First-principles data

rMS-RPBEl predicts that the (010) surface of W2Ga2Al7 (space group C2/m) (8.1 Å film) has a work function φ of 3.91 eV.
mBEEF predicts that a Hf1 N1 Nb2(100) slab (space group P4/nmm) (t_film = 4.9 Å) has a work function φ of 3.51 eV.
BEEF-vdW predicts that a Hf5 In3(110) slab (space group P4/mmm) (t_film = 10.9 Å) has a work function φ of 4.12 eV.
r2SCAN gives an ordered LaIn₀.₅Ga₀.₅(110) slab (space group P4/mmm) (t_film = 5.4 Å) a work function φ of 2.83 eV.